Calculated properties

Crystal  System  Theory  Remark  Bader partial charge of zinc [e]  net magnetic moment (spin) [μ_B]
interstitial Zn atom in densified a-SiO2  charge +1 e, most stable site in each amorphous cell, cell-averaged  r²SCAN  the glass is a bond-switching model  0.82  1